Calculated properties

amorphous phase of In-Ga-Zn-O with 4:1:1 cation stoichiometry, O atom (neighbours Ga at 1.88 Å (which has 4 O), Ga at 1.96 Å (4 O), Zn at 2.15 Å (3 O), In at 2.16 Å (5 O); 2.33 Å from the defect) at an O vacancy (charge 0; the missing O was bonded to 2 In, 1 Ga and 1 Zn; nearest metals Zn at 1.7 Å, Ga at 2.0 Å, In at 2.4 Å, In at 2.6 Å and Ga at 3.2 Å), broadened by 1 eV, energy scale aligned to the experimental peak of ZnO | LAK with a full core hole on r²SCAN geometries (remark: such values missed their lab check; a learned potential made the glass) | O K-edge onset energy (σ = 0.25 Mb) 532.33 eV | centroid energy of the O K-edge absorption spectrum between 528 and 548 eV 538.56 eV | O K-edge NEXAFS peak position (1st of 3) 536.5 eV | energy position of oxygen K-edge XANES peak 2 of 3 538.2 eV | energy of the 3rd of 3 peaks in the O K-edge XAS spectrum 544.8 eV
fluorinated monoclinic HfO2(-111), with 18.3 F per nm², one impact of a neutral 25 eV Ar atom, incident along the normal, on a line that passes 1.88 Å from F 1.8 Å above the top and 1.18 Å from F 1.2 Å above the top, slab at 0 K | PBEsol on r²SCAN geometries (remark: not checked against measurements; a longer run might end differently; one trajectory, not a mean; too near zero to tell its sign) | total-energy difference, final state (relaxed slab, departed species at rest) minus initial state (undisturbed slab, free projectile) 0.05 eV
interstitial H near the interface of amorphous SiO2 on monolayer MoS2, 0.4 Å into the monolayer MoS2 from interface 2, bonded to 1 O at charge +1, bonded to 1 S at charge -1 | HSE06+D3(BJ) (remark: one site in one model; its depth differs with its charge; this method missed its lab check; includes rebonding) | vertical trap level above EV of monolayer MoS₂ for charge 0 to +1 0.66 eV | E(q = +1, geometry of q = 0) − E(q = +1, relaxed geometry) 0.90 eV | 1D configuration coordinate offset ΔQ, charge states +1/0 8.0 amu^½ Å
amorphous In-Ga-Zn oxide (In:Ga:Zn = 1:4:1), In atom (bonded to 5 O; 2.68 Å from the defect) at interstitial H (charge +1; as a hydroxyl; nearest metals Zn at 2.4 Å, In at 2.7 Å, In at 2.8 Å, Zn at 2.9 Å and Ga at 3.2 Å) | r2SCAN (remark: not checked against measurements; a learned potential made the glass; without the cell's charged background, about 0.2 eV higher per unit of positive charge; with the core hole its sign may differ) | initial-state contribution to the In 1s binding energy shift from the average over In atoms in the defect-free film 0.03 eV | initial-state contribution to the In 1s binding energy shift, referenced to the same atom with no defect present 0.35 eV
the gas-phase dissociation SeCl(OtBu)⁺ → SeCl⁺ + OtBu | ωB97M-V//ωB97X-D3(BJ) (remark: not checked against measurements; the ion is at best metastable) | 0 K dissociation energy 3.32 eV
atomic H adsorbed on Al/Ir-terminated IrAl(110) precovered with 15.6 Al per nm², 1.02 nm² cell | optB88-vdW//rev-vdW-DF2 (remark: the same calculation in rev-vdW-DF2 missed its lab check on clean surfaces) | H₂(g)-referenced formation energy -0.19 eV | change in adsorption energy relative to the clean surface (positive = weaker binding) 0.39 eV
reaction SiH3CH3* → SiH2CH3* + H* on Si-terminated C54-TiSi2(111) precovered with 3.9 (Cp) per nm², A = 1.82 nm² | r²SCAN+rVV10//rev-vdW-DF2 (remark: the same calculation in rev-vdW-DF2 missed its lab check on clean surfaces' barriers; the layer has a lower arrangement that the search missed; it binds differently on the clean surface; the clean surface's cell may differ in width; the clean surface's value is doubtful) | TS energy shift, covered minus clean surface, gas-referenced 0.81 eV
short-circuited TiN(111)/Pca2_1-Hf₀.₅Zr₀.₅O₂(001)/TiN(111) heterostructure with each electrode terminated by its Ti plane, 8 cation planes thick, ordered alloy, rock-salt TiN strained to fit the film, abrupt single-domain model, polarization counted from cubic fluorite, with 1/2 O removed and 1/2 N added for each outermost cation at its top interface, polarized toward the top interface, at the interface that the polarization points toward | r²SCAN+rVV10 (remark: not checked against measurements; the film became distorted at an interface; the film reconstructed here) | number of contacts from film Zr to electrode Ti, normalized by interface area 13.9 per nm² | shortest Zr(film)–Ti(electrode) distance 2.94 Å | average length of interfacial contacts between Zr atoms of the film and Ti atoms of the electrode 3.37 Å | number of contacts from film Hf to electrode Ti, normalized by interface area 11.4 per nm² | shortest Hf(film)–Ti(electrode) distance 2.95 Å | average length of interfacial contacts between Hf atoms of the film and Ti atoms of the electrode 3.17 Å
hexagonal NbSi₂ (P6₂22, no. 180), vacancy-mediated migration of Co, on the Si sublattice, in a pair with one Si vacancy | r2SCAN | Bader charge on Co in the most stable configuration -0.11 e | magnetic moment of Co in the lowest-energy state 1.48 μ_B | relaxation volume in the lowest-energy state -2.2 Å3 | d_min(Co-Si) in the lowest-energy configuration 2.49 Å | d_min(Co-Nb) in the lowest-energy configuration 2.53 Å
AlCl₃F* → AlCl₃* + F* step on Al₃Ta(110) with Al termination and 8.6 F per nm² preadsorbed, A = 1.4 nm² | RPBE//rev-vdW-DF2 (remark: the surface itself rearranges; an adsorbed state may be short-lived; only an estimate, as no saddle converged) | Ea from the adsorbed reactant 1.81 eV
bare rutile TiO₂(110), ordered monolayer of the carboxylic acid C12H22O2 (R-COOH → RCOO* + H*, R = undec-10-enyl, H* on a surface anion), grafting density 3.49 molecules/nm², 2 per simulation cell | r²SCAN+rVV10 on rev-vdW-DF2 geometries (remark: not checked against measurements; sensitive to the slab's thickness; protons moved, so the layer isn't quite the equation's product) | grafting energy per molecule from the vapour onto the ungrafted surface (favourable when negative) -2.59 eV
interstitial O₂ molecule in a-InZnO with In:Zn = 2:1, Fermi level at the bottom of the conduction band, with O₂ gas as the reference state | r2SCAN (remark: a learned potential made the glass; not checked against measurements, and a related check on crystals missed; without dispersion) | standard deviation σ of ΔEf(q = 0) over sites adjoining voids 0.29 eV
w-AlN, Al-site As, total magnetic moment 1 μB for q = +1 and 0 μB for q = 0 | r2SCAN (remark: one charge is never the lowest (negative U); this method missed its lab check) | donor level (+/0) above Ev 2.43 eV | donor level (+/0) below Ec 2.47 eV
amorphous InGaO_x (In/Ga = 2/1), O atom (bonded to 3 In and 1 Ga; 2.77 Å from the defect) at an O vacancy holding one H (charge -1; as H on metal; the missing O was bonded to 2 In and 1 Ga; nearest metals In at 1.9 Å, In at 2.0 Å, Ga at 2.8 Å, In at 3.4 Å and In at 3.4 Å) | LAK on r²SCAN geometries (remark: such values missed their lab check; a learned potential made the glass; it may ionize in a larger cell; metals trap two of the electrons, and in HSE06 such forms are almost never as stable as charge +1; includes a lasting rearrangement of the glass) | ¹⁷O C_Q 1.61 MHz
HfZrO₄ (Pc, no. 7), Hf-site Al neighboring Hf-site Ta, polar orthorhombic phase, Hf and Zr in alternate (001) planes, charge -1, spin 1/2, about C1 symmetry, nucleus: Zr with 7 O at 2.02 to 2.31 Å, 3.43 Å from the atom with the most spin | r²SCAN on HSE06 geometries | spin-up minus spin-down electron count in the atom's Voronoi cell 0.018 electrons
gaseous YI2, name: yttrium diiodide | binary-encounter-Bethe (BEB) theory on G0W0 levels//ωB97X-D3(BJ) (remark: not checked against measurements) | peak value of the total electron ionisation cross-section Q_ion 17.0 Å² | electron energy at which the ionization cross section peaks 50 eV
clean Ru(0001), N atom (bonded to 2 C and Zr, and to Ru of the surface; one of 2 alike) of intact adsorbed ZrCp(NMe2)3, surface coverage 0.99 nm⁻² | r²SCAN+rVV10 (remark: partly dissociated, with a bond stretched by over 18%) | minimum N–C bond length 1.46 Å | largest bond length d(N–C) 1.47 Å | bond distance R(N–Zr) 2.12 Å | adsorbate–surface N–Ru bond length 2.26 Å | vertical offset Δz from the highest non-H atom of the pre-adsorption surface 2.3 Å
monoclinic P21/c ZrO₂ (001) sandwiched between Ta-terminated TaN(111) electrodes under short-circuit conditions, 8 cation planes thick, clamped to the polar phase's lattice, twofold axis a along the polar phase's long axis, rock-salt TaN strained to fit the film, abrupt single-domain model | RPBE on r²SCAN+rVV10 geometries (remark: not checked against measurements; an electrode reconstructed in the reference capacitor) | total energy of the capacitor minus that of its polar-film counterpart -40 meV per formula unit
reaction Hf(CH3O)(MeCp)2(CH3)(NH)* + H* → Hf(CH3O)(MeCp)2(NH)* + CH4* on Hf/N-terminated HfN(100) | rev-vdW-DF2 (remark: this method puts whole depositions too far uphill) | surface reaction energy ΔE, each adsorbate in its own cell -0.80 eV
OH-terminated amorphous SiO₂ (4.1 OH/nm²), reaction O-H* + O-SiHMe2* → (O)2SiMe2* + H2 (later ligand exchange; following O-H* + SiH2Me2 → O-SiHMe2* + H2; the grafted Si is bonded to one O of the surface), surface supercell of 1.45 nm² | RPBE//r²SCAN+rVV10 (remark: not checked against measurements; one patch of a glass that a learned potential made) | reaction energy with products at infinite separation -0.54 eV | surface reaction energy excluding product desorption -0.53 eV | product desorption energy -0.01 eV
adsorbed Cr monomer at a type-B step (triangular microfacet) on Au(111) | RPBE (remark: the same calculation in r2SCAN+rVV10 missed its lab check on metal adatoms) | adsorption energy of the adatom attached to the step from the lower terrace, free-atom reference (negative = bound) -2.608 eV
reaction MoCl₅(g) + 3/2 Si₃H₈(g) → MoSi₂(s) + 5/2 SiCl₂(g) + 6 H₂(g) | r²SCAN+rVV10//rev-vdW-DF2 (remark: this method missed its lab check, putting depositions too far uphill) | E_elec(products) − E_elec(reactants) -1.13 eV | Gibbs free energy change at 200 °C for gaseous reactants and products each at 1 bar -4.67 eV | Gibbs free energy change at 300 °C for gaseous reactants and products each at 1 bar -5.33 eV | Gibbs free energy change at 400 °C for gaseous reactants and products each at 1 bar -5.99 eV
reaction SiN(C(CH3)(NCH3))(CH3)* → Me-amd* + Si* on Ni/Si-terminated NiSi(010) (axes b < a < c), Me-amd: N,N'-dimethylacetamidinate | optB88-vdW//rev-vdW-DF2 (remark: not checked against measurements) | surface reaction energy ΔE, each adsorbate in its own cell -0.43 eV
sapphire (Al₂O₃), Al-site Ge, total magnetic moment 1 μB for q = -2 and 0 μB for q = -3 | DD-r²SCAN + one-dimensional multiphonon theory with HSE06 coupling (remark: one charge is never the lowest (negative U); one vibration describes it poorly; depends on where the coupling is taken; such values missed their lab check badly, and real capture can be far faster) | direct MPE electron capture cross section at 300 K (initial charge -2) 4.1e-19 cm²